{"formula": "Ge1 Sc3", "sg": "Cmcm", "xc": "derived from the RPA on the volume (on r2SCAN's orbitals)", "density (RPA) [g/cc]": 3.94}
{"formula": "O2 Si1", "sg": "I-43m", "xc": "derived from the RPA on the volume (on r2SCAN's orbitals)", "density (RPA) [g/cc]": 1.74, "experimental value": "O2 Si1 (α-tridymite): density = 2.26 g/cm³"}
{"formula": "trigonal silver fulminate (AgCNO)", "sg": "R-3", "xc": "derived from the RPA on the volume (on r2SCAN's orbitals)", "density (RPA) [g/cc]": 3.80, "experimental value": "density = 3.796 g/cm³ (trigonal, single crystal, X-ray density, X-ray diffraction)"}